unsupported 12-cation-layer HfO₂ (100) slab cleaved from the monoclinic P21/c phase, bare surfaces
functional: r²SCAN+rVV10
remark: not checked against measurements; the k-mesh can miss a band edge
mean electron affinity χ of the two faces, referenced to the bulk conduction band minimum: 3.36 eV

the reaction Ru(CH3)Cl3* + H* → RuCl3* + CH4* on Ru(0001)
functional: rev-vdW-DF2
remark: the saddle is only one stage's, and another may be higher; DFT didn't follow the whole path
length of the breaking Ru-C bond in the transition state: 2.15 Å
length of the forming C-H bond in the transition state: 1.49 Å
magnitude of the TS imaginary frequency with the slab atoms held fixed: 480 cm-1
net charge on the adsorbate at the saddle point (Bader partitioning): -0.85 e
zero-point vibrational energy correction to the forward reaction barrier: 0.04 eV

diamond cubic Si in Fd-3m, Zn on Si's site next to interstitial F, charge 0, spin 1/2, about Cs symmetry, nucleus: Si with 4 Si at 2.35 to 2.36 Å, 6.09 Å from the atom with the most spin, mean of 2 alike
functional: DD-PBE0 on HSE06 geometries
Voronoi spin population of the atom: 0.025 electrons

hydroxylated α-quartz SiO₂(0001) (9.7 geminal OH/nm²), C atom (bonded to 3 H and Al; one of 2 alike) of intact adsorbed AlMe2Cl, areal coverage of 0.70 per square nanometer
functional: HSE06 ΔSCF on r²SCAN+rVV10 geometries
remark: not checked against measurements
ΔBE(C 1s) vs. C bonded to 3 H and Al in AlMe2Cl(g): -1.38 eV

bare Mo(110), bis(ethylbenzene)molybdenum adsorbed, 1.12 nm² cell, gas at 10 Pa
functional: transition-state theory on r²SCAN+rVV10
remark: a structure isn't fully relaxed; crowded by its periodic images; the adsorbed molecule has a nearly broken bond
log10 of the equilibrium fractional coverage by the intact molecule at 250 °C, ignoring reactions: 0.0

splitting of the HF adsorbate into fluorine and hydrogen adatoms on the silicon-terminated (011) face of PtSi (unit-cell edges b < a < c)
functional: harmonic transition-state theory on rev-vdW-DF2
remark: this method missed its lab check on barriers
log10 of the forward rate constant in s⁻¹ at 200 °C: 9.2
log10 of the forward rate constant in s⁻¹ at 300 °C: 9.6
log10 of the forward rate constant in s⁻¹ at 400 °C: 9.8
log10 of the reverse rate constant in s⁻¹ at 300 °C, per site at unit coverages: -8.4
common logarithm of the reaction probability per molecule striking the surface from the gas at 300 °C: -2.4

4H-SiC in P6₃mc, carbon self-interstitial adjacent to silicon-site boron, 4H polytype, charge 0, spin 1/2, on the hexagonal site of Si, about Cs symmetry, nucleus: B with 3 C at 1.46 to 1.58 Å, part of the defect, 1.46 Å from the atom with the most spin
functional: HSE
remark: in a test radical the isotropic part was over 25% off the all-electron value
isotropic ¹¹B hyperfine coupling constant: -24.6 MHz
A_dip(¹¹B) (A∥ = A_iso + 2A_dip): -1.63 MHz

a-TiO₂ with an OH site density of 4.1 sites/nm², reaction O-H* + Ru(tmm)(CO)3 → O-Ru(CO)3(tmm·H)* (Ru(tmm)(CO)3 = tricarbonyl(trimethylenemethane)ruthenium) at a full inhibitor layer of acetylacetone (enol) (bound by Hacac + OH* → C5H7O2* + H2O; 2.0 per nm²), 1.46 nm² supercell
functional: HSE06-D3(BJ)//r²SCAN+rVV10
remark: not checked against measurements; from a constrained structure, not a true saddle; one patch of a glass that a learned potential made
ΔETS (vs. separated reactants): 0.60 eV
activation energy from the adsorbed state: 1.53 eV
shift of the transition-state energy by the inhibitor, inhibited less uninhibited surface, each at its best site: 0.38 eV

fluorinated α-phase Al₂O₃(0001) with 15.3 F per square nanometre, reaction Al* + 3 F* + 3 Hacac(g) → Al vacancy + Al(acac)3(g) + 3 HF(g) at a top Al atom (originally bonded to 3 O and 3 F), 1.37 nm² surface cell
functional: rev-vdW-DF2//r²SCAN+rVV10
remark: r2SCAN+rVV10 missed its lab check on which materials etch
overall reaction energy, normalised to the number of atoms removed: 3.11 eV

YNi₄P₂ in P4₂/mnm, r2SCAN lattice parameters and atomic positions
functional: r²SCAN + Boltzmann transport with a constant mean free path
remark: this method missed its lab check
ordinary Hall coefficient for B ∥ a and ωcτ ≪ 1 at 295 K (RH < 0 for electrons): 1.29 ×10⁻¹⁰ m³/C
low-field ordinary Hall coefficient RH at 295 K for B ∥ c: 7.11 ×10⁻¹⁰ m³/C
ordinary ⟨RH⟩ (295 K, B → 0, orientation average): 3.23 ×10⁻¹⁰ m³/C

bulk ferroelectric Hf₀.₅Zr₀.₅O₂ (Pca2_1), ordered alloy, at -1% biaxial strain in its (001) plane
functional: r²SCAN+rVV10
remark: not checked against measurements
edge a of its 12-atom cell: 5.193 Å
edge b of its 12-atom cell: 4.985 Å
edge c of its 12-atom cell: 5.091 Å

amorphous In-Ga-O with In:Ga = 1:5, O atom (bonded to 1 In and 2 Ga at 1.80 to 2.22 Å), quenched sample no. 1, free of defects
functional: LAK on r²SCAN geometries
remark: such values missed their lab check; a learned potential made the glass
oxygen-17 quadrupolar coupling C_Q: 5.18 MHz